Computed values

Ge6Mo2Ti (space group C222, #21), neutral Ti-on-Ge antisite (next to 5 Ge, 2 Mo and 3 Ti), supercell size: 36 atoms
functional: optB88-vdW
density of electronic states g(E) within roughly 0.4 eV on either side of the Fermi level: 0.418 states/eV per atom

Ga5Hf2Mo (space group I4/mmm, #139)
functional: DFT (PBEsol)
density of electronic states g(E) within roughly 0.4 eV on either side of the Fermi level: 0.495 states/eV per atom

AuCuRh2Sc4 (space group R-3m, #166), Pd-for-Cu substitution, 1 of 4 replaced
functional: r2SCAN meta-GGA
density of electronic states g(E) within roughly 0.4 eV on either side of the Fermi level: 0.573 states/eV per atom

BaSiZn (space group P6_3/mmc, #194), Ga-for-Si substitution, dopant: Ga, 25%
functional: r2SCAN meta-GGA
density of electronic states g(E) within roughly 0.4 eV on either side of the Fermi level: 0.430 states/eV per atom

Al6Fe (space group Cmcm, #63), Ni-for-Al substitution (site 3 of 3), 1 of 24 replaced
functional: HSE06 hybrid DFT
density of electronic states g(E) within roughly 0.4 eV on either side of the Fermi level: 0.224 states/eV per atom

Cu6AlGe (space group P4/mmm)
functional: vdW-DF3-opt2
density of electronic states g(E) within roughly 0.4 eV on either side of the Fermi level: 0.304 states/eV per atom

CaPd6Y (space group P-6m2, #187), neutral Pd vacancy defect (site 2 of 2), supercell size: 24 atoms
functional: HISS
density of electronic states g(E) within roughly 0.4 eV on either side of the Fermi level: 0.242 states/eV per atom

HfRh9Sc2 (space group P4/mmm, #123), Zr-for-Sc substitution, 1 of 8 replaced
functional: r2SCAN meta-GGA
density of electronic states g(E) within roughly 0.4 eV on either side of the Fermi level: 0.856 states/eV per atom

Ca2CuIrN (space group P4/mmm, #123), Sb-for-Ir substitution, 1 of 6 replaced
functional: optB88-vdW
density of electronic states g(E) within roughly 0.4 eV on either side of the Fermi level: 0.336 states/eV per atom

titanium monosulphide (space group P-6m2, #187), Zr-for-Ti substitution, 1 of 18 replaced
functional: DFT (PBEsol)
density of electronic states g(E) within roughly 0.4 eV on either side of the Fermi level: 0.320 states/eV per atom

AsIn4N2Sb (space group Pmm2, #25), neutral Sb vacancy defect, supercell size: 32 atoms
functional: r2SCAN meta-GGA
density of electronic states g(E) within roughly 0.4 eV on either side of the Fermi level: 0.211 states/eV per atom

ordered Si0.5Ge0.3125Sn0.1875 (space group Cm, #8)
functional: DFT (PBEsol)
remark: doubtful: it relaxed to a cell whose proportions differ from the given one's by over 8%
density of electronic states g(E) within roughly 0.4 eV on either side of the Fermi level: 0.126 states/eV per atom

AlPu3 (space group P4mm, #99), Sn-for-Al substitution, 1 of 8 replaced
functional: DFT (PBEsol)
density of electronic states g(E) within roughly 0.4 eV on either side of the Fermi level: 2.473 states/eV per atom
total spin moment m_s of the cell: 0.003 μB
maximum spin magnetic moment on a single atom: 3.760 μB

ordered Zr0.75Ti0.25Se0.25Te1.75 (space group P3m1, #156)
functional: r²SCAN+rVV10
remark: doubtful: the k-mesh, or the interpolation on it, may be too coarse
density of electronic states g(E) within roughly 0.4 eV on either side of the Fermi level: 0.370 states/eV per atom

IrTa (space group Pmma, #51), Ge-for-Ir substitution (site 1 of 2), 1 of 12 replaced
functional: r2SCAN meta-GGA
density of electronic states g(E) within roughly 0.4 eV on either side of the Fermi level: 0.690 states/eV per atom

CuIn4 (space group C2/m), neutral C interstitial, 30-atom cell
functional: HSE06 hybrid DFT
density of electronic states g(E) within roughly 0.4 eV on either side of the Fermi level: 0.325 states/eV per atom